reaction Ru(acac)2(CO)2* + O* → Ru(acac)(CO)2* + CH3C(O)2CHC(CH3)O* on Ru(0001) precovered with 5.0 O per nm², 1.59 nm² cell, acac: acetylacetonate | rev-vdW-DF2 (remark: this method missed its lab check on clean surfaces' barriers; a lower path, on which other bonds change too, may exist; only an estimate, as no saddle converged; the clean surface's cell may differ in width; the clean surface's value is doubtful) | ETS(covered) − ETS(clean), both relative to the gas phase 1.15 eV
reaction Ir(MeCp)(cod)* → Ir(cyclo[C(CH2)CHCHCHCH])(cod)* + H* on Ir(111) precovered with 3.7 NH per nm², 1.61 nm² cell, cod: 1,5-cyclooctadiene | rev-vdW-DF2 (remark: this method missed its lab check on clean surfaces' barriers; the layer has a lower arrangement that the search missed; the search may have missed a lower arrangement of the layer; it binds differently on the clean surface) | ETS(covered) − ETS(clean), both relative to the gas phase 0.82 eV
reaction MoH2Cp2* → MoH2(Cp)* + (Cp)* on Mo(110) precovered with 1.1 (Cp) per nm², periodic surface cell of 1.75 square nanometres | rev-vdW-DF2 (remark: this method missed its lab check on clean surfaces' barriers; the clean surface was searched harder than the layer) | ETS(covered) − ETS(clean), both relative to the gas phase 0.20 eV
Si3H8* + I* → SiH3SiH2SiH2* + HI* on Mo3Si(110) (Si termination, precovered with 5.9 I per nm²), periodic surface cell of 1.35 square nanometres | optB88-vdW//rev-vdW-DF2 (remark: the same calculation in rev-vdW-DF2 missed its lab check on clean surfaces' barriers; the layer rearranges into a higher form than its reference, and a lower one may exist; it binds differently on the clean surface) | ETS(covered) − ETS(clean), both relative to the gas phase 3.51 eV
HCOOH* → COOH* + H* on Rh(111) with 1.3 hfac ligands per nm² preadsorbed, 1.57 nm² cell, hfac: hexafluoroacetylacetonate | rev-vdW-DF2 (remark: this method missed its lab check on clean surfaces' barriers; the clean surface's value is doubtful; the clean surface's cell may differ in width) | ETS(covered) − ETS(clean), both relative to the gas phase -0.14 eV
Si3H8* → SiH3SiH2SiH2* + H* on Ni/Si-terminated NiSi(111) with 1.9 acac per nm², 1.54 nm² cell, acac: acetylacetonate | optB88-vdW//rev-vdW-DF2 (remark: the same calculation in rev-vdW-DF2 missed its lab check on clean surfaces' barriers; the clean surface's cell may differ in width; it binds differently on the clean surface) | ETS(covered) − ETS(clean), both relative to the gas phase 0.24 eV
SiH2Cl2(ads) → SiHCl2(ads) + H(ads) on NiSi2(111) (Si termination, Ni precoverage 15.6 nm⁻²), periodic surface cell of 1.15 square nanometres | RPBE//rev-vdW-DF2 (remark: it binds differently on the clean surface; the top lies below the separated reactants or products) | ETS(covered) − ETS(clean), both relative to the gas phase -1.54 eV
SiCl2* → SiCl* + Cl* on O-precovered Co/Si-terminated CoSi(100) (10.2 O/nm²), periodic surface cell of 1.17 square nanometres | optB88-vdW//rev-vdW-DF2 (remark: the same calculation in rev-vdW-DF2 missed its lab check on clean surfaces' barriers; the saddle has no imaginary mode on a rigid slab; the surface itself rearranges; counts from the reactant's rearranged layer; may include a further rebuilding of the surface; the top lies below the separated reactants or products) | ETS(covered) − ETS(clean), both relative to the gas phase -0.21 eV
Al(CH3)2Cl* → Al(CH3)2* + Cl* step on Al-terminated RuAl(100) at an acetylacetonate (acac) precoverage of 2.5 nm⁻², 1.61 nm² cell, acac: acetylacetonate | r2SCAN+rVV10//rev-vdW-DF2 (remark: the same calculation in rev-vdW-DF2 missed its lab check on clean surfaces' barriers; the saddle has no imaginary mode on a rigid slab; it binds differently on the clean surface; the clean surface's cell may differ in width) | ETS(covered) − ETS(clean), both relative to the gas phase 0.11 eV